Calculated properties

compound & space group & system & theory & near-Fermi-level density of states (DOS, window half-width ≈ 0.2 eV) [states/eV per atom] \\
\hline
ZrTe$_2$ & P$\bar{3}$m1, no. 164 & nanosheet, layer count 3 & PBE+D3(BJ) & 0.327 \\